optB88-vdW//rev-vdW-DF2 run on surface step MoI* + H* → Mo* + HI* on the Mo(321) surface (remark: the same calculation in rev-vdW-DF2 missed its lab check; no saddle, and the path may rise further; the top lies below the separated reactants or products) finished: energy of the proposed path's top above the separately adsorbed reactants = 2.10 eV
optB88-vdW//rev-vdW-DF2 run on the reaction MoNI3* + H* → MoNI2* + HI* on Mo/N-terminated β-Mo2N(001) (remark: the same calculation in rev-vdW-DF2 missed its lab check; the program warned about an electronic state; the barrier may be far too high, as the path may not begin at the reactant's lowest pose; no saddle, and the path may rise further) finished: energy of the proposed path's top above the separately adsorbed reactants = 2.99 eV
rev-vdW-DF2 run on reaction Ni(tmeda)Cl2* + SiH3* → Ni(tmeda)Cl* + SiH3Cl* on Ni/Si-terminated NiSi(111), tmeda: tetramethylethylenediamine (remark: this method missed its lab check; no saddle, as the path falls straight to the products; further bonds break past the saddle) finished: energy of the proposed path's top above the separately adsorbed reactants = 0.82 eV
RPBE//rev-vdW-DF2 run on bimolecular surface reaction of Zn(C2H5) and RhCl(CO)2 adsorbates to Zn(C2H5)Cl and Rh(CO)2 adsorbates on the (111) face of rhodium (remark: no saddle was found on the path; a reactant or product has no intact minimum) finished: energy of the proposed path's top above the separately adsorbed reactants = 0.34 eV
optB88-vdW//rev-vdW-DF2 run on the reaction Al(CH3)2* + RuCl2(CO)3* → Al(CH3)2Cl* + RuCl(CO)3* on Al-terminated RuAl(100) (remark: the same calculation in rev-vdW-DF2 missed its lab check; close to its periodic image, so may depend on the cell's size; no saddle, as the path falls straight to the products; the top lies below the separated reactants or products) finished: energy of the proposed path's top above the separately adsorbed reactants = -0.11 eV
rev-vdW-DF2 run on the reaction ScCp2Cl* + H* → ScCp2* + HCl* on Al/Sc-terminated Al3Sc(111) (remark: this method missed its lab check; probably too high; no saddle, and the path may rise further) finished: energy of the proposed path's top above the separately adsorbed reactants = 2.01 eV
rev-vdW-DF2 run on reaction Ru(EtCp)2* + O* → Ru(cyclo[C(CHCH3)CHCHCHCH])(EtCp)* + OH* on Ru(0001) precovered with 5.0 O per nm², 1.59 nm² surface supercell (remark: this method missed its lab check on clean surfaces' barriers; no saddle, and the path may rise further) finished: energy of the proposed path's top above the separately adsorbed reactants = 1.39 eV
r2SCAN+rVV10//rev-vdW-DF2 run on surface reaction RhF6(ads) + AlI3(ads) → RhF5(ads) + AlFI3(ads) on Al/Rh-terminated RhAl(110) (remark: the same calculation in rev-vdW-DF2 missed its lab check; no saddle, as the path falls straight to the products; further bonds break past the saddle; the top lies below the separated reactants or products) finished: energy of the proposed path's top above the separately adsorbed reactants = -1.75 eV
rev-vdW-DF2 run on HCl + O → OH + Cl (all species adsorbed on Si-terminated PtSi(011), unit cell with b < a < c) (remark: this method missed its lab check; the surface itself rearranges; no saddle, as the path falls straight to the products; the top lies below the separated reactants or products) finished: energy of the proposed path's top above the separately adsorbed reactants = -0.30 eV
RPBE//rev-vdW-DF2 run on reaction HCl* + O* → OH* + Cl* on Al-terminated θ-CuAl2(001) (remark: no saddle, as the path falls straight to the products) finished: energy of the proposed path's top above the separately adsorbed reactants = 0.03 eV